{"formula": "hexagonal C₂GaNiV₄", "sg": "P-6m2, #187", "xc": "HSE12s", "density of states within about 0.2 eV of the Fermi level [states/eV per atom]": 0.375}
{"formula": "orthorhombic As₂O₃Zr₃", "sg": "Cmcm, #63", "xc": "PBEsol", "lowest optical phonon at the zone centre (negative if imaginary) [cm⁻¹]": -244.5}
{"formula": "orthorhombic ordered Rb₀.₇₅K₀.₂₅I", "sg": "Cmmm, #65", "xc": "r2SCAN", "lowest optical phonon at the zone centre (negative if imaginary) [cm⁻¹]": 25.87, "mean electronic relative permittivity": 2.663, "long-wavelength refractive index (mean over directions)": 1.632}
{"formula": "trigonal AlAs₂Ga₂P", "sg": "P3m1, #156", "xc": "PET-OMat-S (machine-learned potential)", "formation energy [eV/atom]": -0.42}
{"formula": "orthorhombic ordered Mo₀.₃₇₅W₀.₆₂₅", "sg": "Pmm2, #25", "xc": "PET-OMAD-S (machine-learned potential)", "lowest optical phonon at the zone centre (negative if imaginary) [cm⁻¹]": 109.0}
{"formula": "trigonal Ca₂MgSe₃", "sg": "P-3m1, #164", "xc": "LDA", "hole mass (harmonic mean over directions) [m_e]": 0.377}
{"formula": "tetragonal PtRh₂", "sg": "I4/mmm, #139", "xc": "r2SCAN", "density of states within about 0.2 eV of the Fermi level [states/eV per atom]": 1.567, "mean Fermi velocity [10⁵ m/s]": 4.298, "Drude plasma energy (mean over directions) [eV]": 8.637, "Drude plasma energy (in the basal plane) [eV]": 8.794, "Drude plasma energy (along c) [eV]": 8.315, "resistivity times mean free path, ρλ (mean over directions) [10⁻¹⁶ Ω m²]": 3.630}
{"formula": "triclinic AsGaSSe₃", "sg": "P1, #1", "case": "at the lattice parameters of GaPSSe₃", "xc": "PBEsol", "remark": "without LO-TO splitting", "highest zone-center phonon [cm-1]": 379}
{"formula": "orthorhombic InO₄V", "xc": "r2SCAN", "elastic Debye temperature [K]": 434.6}
{"formula": "trigonal CdMg₂O₆Zn₃", "sg": "P3m1, #156", "xc": "N12", "volume [Å³/atom]": 10.0}
{"formula": "rhombohedral F₆OsPb", "sg": "R-3, #148", "xc": "r2SCAN", "magnetic moment [μB/atom]": 0.25}
{"formula": "tetragonal Ge₇Pd₅", "sg": "I4mm, #107", "xc": "r2SCAN", "volume [Å³/atom]": 17.4}
{"formula": "CaAg2La", "sg": "Immm", "xc": "PBEsol", "volume [Å³/atom]": 25.3}
{"formula": "rhombohedral BaPbTe₂", "sg": "R3m, #160", "xc": "PBEsol", "bulk modulus [GPa]": 37}
{"formula": "hexagonal AgGaSc", "sg": "P-6m2, #187", "xc": "rSCAN", "formation energy [eV/atom]": -0.48}
{"formula": "tetragonal AlCuHf", "sg": "P4/nmm, #129", "case": "at the lattice parameters of HfCuSn", "xc": "r2SCAN+SOC", "density of states within about 0.2 eV of the Fermi level [states/eV per atom]": 0.654}
{"formula": "rhombohedral NaPt₂S₃", "sg": "R-3m, #166", "xc": "PBEsol", "electron effective mass [m_e]": 0.41}
{"formula": "orthorhombic GeInLu₂", "sg": "Amm2, #38", "xc": "r2SCAN+SOC", "density of states within about 0.2 eV of the Fermi level [states/eV per atom]": 0.523, "mean Fermi velocity [10⁵ m/s]": 4.658}
{"formula": "rhombohedral Hf₂Se₆Ti", "sg": "R-3, #148", "case": "under biaxial strain of +1.5% in the (0001) plane", "xc": "rVV10", "volume [Å³/atom]": 25.2}
{"formula": "rhombohedral Mo₂SSeTe₂", "sg": "R3m, #160", "xc": "HSE06", "theoretical band gap [eV]": 0.78}
{"formula": "monoclinic GaIrMo₄Nb₂", "sg": "Pm, #6", "xc": "LDA", "remark": "doubtful: it includes the strain energy of another functional's geometry", "formation energy [eV/atom]": -0.20}
{"formula": "monoclinic ordered Sn₀.₄Si₀.₁Ge₀.₅", "sg": "Cm, #8", "xc": "PBEsol", "remark": "without LO-TO splitting", "highest zone-center phonon [cm-1]": 361}
{"formula": "monoclinic AlGa₂InPSb₃", "sg": "Cm, #8", "xc": "PBEsol", "bulk modulus [GPa]": 55}
{"formula": "orthorhombic AgCu₃YZn₂", "sg": "Fmm2, #42", "xc": "GAM", "formation energy [eV/atom]": -0.09}
{"formula": "tetragonal AsBa₄ITe₂", "sg": "I4/mmm, #139", "xc": "PBEsol", "remark": "without LO-TO splitting", "highest zone-center phonon [cm-1]": 147}
{"formula": "Pt2Zn2Ga", "sg": "P-3m1", "xc": "r2SCAN", "formation energy [eV/atom]": -0.53}
{"formula": "trigonal Al₂GaN₃", "sg": "P3m1, #156", "case": "uniaxially strained by -3% along [0001], zero transverse strain", "xc": "r2SCAN", "mean distance to the nearest neighbour [Å]": 1.870, "shortest distance from Ga to its first shell of neighbours [Å]": 1.914, "longest distance from Ga to its first shell of neighbours [Å]": 1.926}
{"formula": "tetragonal BaFLaS₂", "sg": "P4/nmm, #129", "case": "under biaxial strain of +1% in the (100) plane", "xc": "r2SCAN", "remark": "without LO-TO splitting", "highest zone-center phonon [cm-1]": 366}
{"formula": "orthorhombic Hf₃InTi", "sg": "Imm2, #44", "case": "uniaxially strained by +2% along [100]", "xc": "N12", "volume [Å³/atom]": 20.6}
{"formula": "tetragonal Al₂AsCuS₂", "sg": "I-4m2, #119", "xc": "PET-OMat-S (machine-learned potential)", "volume [Å³/atom]": 20.2}
{"formula": "tetragonal ordered AgZn₀.₅Cd₀.₅", "sg": "I-4m2, #119", "xc": "PBEsol", "remark": "without LO-TO splitting", "highest zone-center phonon [cm-1]": 161}
{"formula": "Y3Pt2NiGa3", "sg": "P-62m", "xc": "PBEsol", "shear modulus (Hill average) [GPa]": 43.06, "Young's modulus (Hill average) [GPa]": 114.8, "elastic constant C11 [GPa]": 160.6, "elastic constant C12 [GPa]": 80.60, "elastic constant C13 [GPa]": 100.6, "elastic constant C33 [GPa]": 150.2}